Computed values

According to HSE06//r²SCAN+rVV10, the clean amorphous Al₂O₃ surface after O-to-S exchange at 7.2 sites per nm² (A = 1.11 nm² per surface cell) (remark: a rebuilt layer, which a real surface needn't reach; one patch of a glass that a learned potential made) has a change in the vacuum level from the unmodified surface, with potentials aligned deep in the slab of 1.06 eV.
At the r²SCAN+rVV10 level, diamond(100)(2×1) + 15.8 Cl/nm², adsorbed on the bare symmetric-dimer surface (A = 1.01 nm² per surface cell) (remark: a rebuilt layer, which a real surface needn't reach; r2SCAN+rVV10's magnetism here may be an artefact; this method missed its lab check on level shifts) shows a change in the vacuum level from the unmodified surface, with potentials aligned deep in the slab of 0.27 eV.
According to r²SCAN+rVV10, Ge(110), with one H on each top Ge atom, after replacing 6.6 H per nm² by Br (1.36 nm² cell) (remark: this method missed its lab check on level shifts) has a change in the vacuum level from the unmodified surface, with potentials aligned deep in the slab of 1.31 eV.
At the rev-vdW-DF2//r²SCAN+rVV10 level, the (112̄0) face of 4H-SiC, initially bare, after uptake of 7.5 Cl per square nanometre (A = 1.07 nm² per surface cell) (remark: r2SCAN+rVV10 missed its lab check on level shifts) shows a change in the vacuum level from the unmodified surface, with potentials aligned deep in the slab of 0.63 eV.
According to HSE06//r²SCAN+rVV10, the previously adsorbate-free (111) face of Cu₂O loaded with 4.8 HCl per square nanometer (A = 1.24 nm² per surface cell) (remark: a rebuilt layer, which a real surface needn't reach) has a change in the vacuum level from the unmodified surface, with potentials aligned deep in the slab of 1.10 eV.
At the r²SCAN+rVV10 level, initially bare α-MoO3(010), after replacing 5.4 O per nm² by 2 Cl each (1.29 nm² cell) (remark: a rebuilt layer, which a real surface needn't reach; the slab may be too thin) shows a change in the vacuum level from the unmodified surface, with potentials aligned deep in the slab of -1.15 eV.
At the r²SCAN+rVV10 level, originally bare MgO(100) in which 5.7 O per nm² were replaced by 2 Cl apiece (A = 1.41 nm² per surface cell) (remark: a rebuilt layer, which a real surface needn't reach) shows a change in the vacuum level from the unmodified surface, with potentials aligned deep in the slab of 2.18 eV.
At the rev-vdW-DF2//r²SCAN+rVV10 level, initially bare tetragonal SrTiO3(001), TiO2-ended, after replacing 2.5 O per nm² by S (A = 1.21 nm² per surface cell) (remark: a rebuilt layer, which a real surface needn't reach) shows a change in the vacuum level from the unmodified surface, with potentials aligned deep in the slab of -0.18 eV.
At the r²SCAN+rVV10 level, a rearranged form of bare monoclinic ZrO2(001), after replacing 5.6 O per nm² by S (A = 1.07 nm² per surface cell) (remark: a rebuilt layer, which a real surface needn't reach) shows a change in the vacuum level from the unmodified surface, with potentials aligned deep in the slab of 0.93 eV.
According to HSE06//r²SCAN+rVV10, an α-cristobalite SiO₂(101) surface carrying 4.9 fluorine atoms per nm² on which 1.8 oxygen atoms per nm² have then been exchanged for 2 F apiece (A = 1.63 nm² per surface cell) has a change in the vacuum level from the unmodified surface, with potentials aligned deep in the slab of 0.09 eV.
At the HSE06//r²SCAN+rVV10 level, the clean In₀.₅Ga₀.₅As(110) surface after uptake of 2.7 Cl atoms/nm² (A = 1.46 nm² per surface cell) (remark: a rebuilt layer, which a real surface needn't reach; r2SCAN+rVV10 missed its lab check on level shifts; the alloy is an ordered stand-in) shows a change in the vacuum level from the unmodified surface, with potentials aligned deep in the slab of 0.99 eV.
At the RPBE//r²SCAN+rVV10 level, GaN(101̄0) with a 1:1 F:Ga and 1:1 H:N top-layer termination, after HF adsorption of 8.1 nm⁻² (A = 0.99 nm² per surface cell) (remark: a rebuilt layer, which a real surface needn't reach) shows a change in the vacuum level from the unmodified surface, with potentials aligned deep in the slab of 0.51 eV.